Calculated properties

Crystal, Symmetry, System, Theory, Remark, Isotropic ⁹¹Zr hyperfine coupling a [MHz]
monoclinic zirconium(IV) oxide, P21/c, "Co at the Zr position, charge -1, spin 2, about C1 symmetry, nucleus: Zr with 7 O at 2.05 to 2.29 Å, 3.82 Å from the atom with the most spin", PBEsol on HSE06 geometries, hardly checked against measurements for such a metal; the isotropic part is numerically unsure by about 3 MHz; the isotropic part lacks core polarization, -5.90
cubic yttrium sesquioxide, -, "Zr at the Y position adjacent to Ca at the Y position, charge -1, spin 1/2, on the Y site with 6 O at a mean 2.28 Å and the Y site with 6 O at a mean 2.28 Å, about C1 symmetry, nucleus: Zr with 6 O at 2.14 to 2.29 Å, part of the defect and with the most spin", PBEsol on HSE06 geometries, hardly checked against measurements for such a metal; the isotropic part is numerically unsure by about 3 MHz; the isotropic part lacks core polarization, -23.1
HfZrO4, Pc, "Y on Zr's site next to interstitial H, polar orthorhombic phase, Hf and Zr in alternate (001) planes, charge -1, spin 1/2, about C1 symmetry, nucleus: Zr with 7 O at 2.11 to 2.28 Å and 1 H at 2.50 Å, with the most spin", PBEsol on HSE06 geometries, "hardly checked against measurements for such a metal; this charge is never the stable one; much of the isotropic part may be the PAW potential's error; the isotropic part is numerically unsure by about 3 MHz; the orbital term is left out, and may be large; the isotropic part lacks core polarization", 30.2
baddeleyite-type hafnium(IV) oxide, -, "Cu interstitial adjacent to Zr at the Hf position, charge +2, spin 1/2, about C1 symmetry, nucleus: Zr with 7 O at 2.04 to 2.26 Å, part of the defect, 3.8 Å from the atom with the most spin", PBEsol on HSE06 geometries, hardly checked against measurements for such a metal; the isotropic part is numerically unsure by about 3 MHz; the isotropic part lacks core polarization, -0.95
monoclinic gallium sesquioxide, -, "Zr at the Ga position adjacent to Be at the Ga position, charge +1, spin 1/2, on the Ga site with 4 O at a mean 1.84 Å and the Ga site with 6 O at a mean 2.00 Å, about C1 symmetry, nucleus: Zr with 6 O at 2.02 to 2.16 Å, part of the defect, 4.69 Å from the atom with the most spin", HSE, the isotropic part is numerically unsure by about 3 MHz; the isotropic part lacks core polarization, -0.05
α-quartz silicon(IV) oxide, -, "Zr at the Si position adjacent to F at the O position, charge 0, spin 1/2, about C1 symmetry, nucleus: Zr with 3 O at 1.92 to 1.95 Å and 1 F at 2.24 Å, part of the defect and with the most spin", HSE, "hardly checked against measurements for such a metal; this charge is never the stable one; much of the isotropic part may be the PAW potential's error; the isotropic part is numerically unsure by about 3 MHz; the orbital term is left out, and may be large; the isotropic part lacks core polarization", -344
AlN (aluminium nitride), -, "Zr at the Al position adjacent to S at the N position, charge 0, spin 1, about C3v symmetry, nucleus: Zr with 4 N at 2.12 to 2.46 Å and 1 S at 2.43 Å, part of the defect and with the most spin", DD-PBE0 on HSE06 geometries, "hardly checked against measurements for such a metal; much of the isotropic part may be the PAW potential's error; the isotropic part is numerically unsure by about 3 MHz; the orbital term is left out, and may be large; the isotropic part lacks core polarization", 79.4
corundum (aluminum(III) oxide), -, "Zr at the Al position adjacent to F at the O position, charge -1, spin 1/2, about C1 symmetry, nucleus: Zr with 5 O at 2.06 to 2.37 Å and 1 F at 2.11 Å, part of the defect and with the most spin", r2SCAN on HSE06 geometries, "hardly checked against measurements for such a metal; much of the isotropic part may be the PAW potential's error; the isotropic part is numerically unsure by about 3 MHz; the orbital term is left out, and may be large; the isotropic part lacks core polarization; in a test radical the isotropic part was over 25% off the all-electron value", 14.3
ZrSiO4 (zirconium(IV) silicate), I41/amd, "oxygen divacancy, charge -3, spin 1/2, about C1 symmetry, nucleus: Zr with 6 O at 2.20 to 2.68 Å and 1 Zr at 3.09 Å, with the most spin", DD-PBE0 on HSE06 geometries, "hardly checked against measurements for such a metal; much of the isotropic part may be the PAW potential's error; the isotropic part is numerically unsure by about 3 MHz; the orbital term is left out, and may be large; the isotropic part lacks core polarization", 89.2
bixbyite diindium trioxide, -, "F interstitial adjacent to Zr at the In position, charge +1, spin 1/2, on the In site with 6 O at a mean 2.19 Å, about C1 symmetry, nucleus: Zr with 6 O at 2.08 to 2.19 Å and 1 F at 2.09 Å, part of the defect, 2.14 Å from the atom with the most spin", DD-PBE0 on HSE06 geometries, "a lower, rearranged state exists; the isotropic part is numerically unsure by about 3 MHz; the isotropic part lacks core polarization", 8.71